Simulation summary

We ran PBEsol on Al2MgZn2(1 0 0) (I4/mmm) (9.7 Å thick) (remark: doubtful) and found that its density of states within about 0.2 eV of the Fermi level is 0.414 states/eV per atom.
When NTaW(11-20) (P3m1) (4.6 Å thick) is calculated with TM, the density of states within about 0.2 eV of the Fermi level is 0.850 states/eV per atom.
When ordered SrMg0.5Zn0.5 (P4/mmm) is calculated with rMS-RPBEl, the density of states within about 0.2 eV of the Fermi level is 0.782 states/eV per atom and the mean Fermi velocity is 4.342 10⁵ m/s.
When a (100) film of Sc2ZrIn (about 13 Å thick ({110} on the underlying tetragonal axes), with Ti for the outermost Sc) is calculated with HISS, the density of states within about 0.2 eV of the Fermi level is 0.825 states/eV per atom.
When the (101) surface of BaFeP (P4/nmm) (10.6 Å film) is calculated with BEEF-vdW, the density of states within about 0.2 eV of the Fermi level is 0.829 states/eV per atom, the spin polarisation near the Fermi level is -17.53 % and the largest spin moment on one atom is 1.144 μB.
We ran SOGGA on N3Y4(1 0 0) (I4/mmm) (4.9 Å thick) and found that its density of states within about 0.2 eV of the Fermi level is 0.724 states/eV per atom.
When Ge3HfPd3Sc2(0 1 0) (Amm2) (5.8 Å thick) is calculated with rev-vdW-DF2, the density of states within about 0.2 eV of the Fermi level is 0.665 states/eV per atom.
When a (11-20) film of MgZnIn (about 9 Å thick, with Al for the outermost In) is calculated with HSE06, the density of states within about 0.2 eV of the Fermi level is 0.417 states/eV per atom.
We ran r2SCAN on the (110) surface of Ta5W4Cu (P4/mmm) (9.1 Å film) and found that its density of states within about 0.2 eV of the Fermi level is 0.814 states/eV per atom.
We ran HSE12s on the (001) surface of Y2FeC2 (C2/m) (16.9 Å film) and found that its density of states within about 0.2 eV of the Fermi level is 0.263 states/eV per atom, its spin polarisation near the Fermi level is -11.29 % and its largest spin moment on one atom is 2.524 μB.
When the (100) surface of Hf5N4 (I4/m) (3.5 Å film) is calculated with BLYP, the density of states within about 0.2 eV of the Fermi level is 0.658 states/eV per atom.
When the (001) surface of In4Bi (C2/m) (5.5 Å film) is calculated with r2SCAN (remark: doubtful), the density of states within about 0.2 eV of the Fermi level is 0.357 states/eV per atom.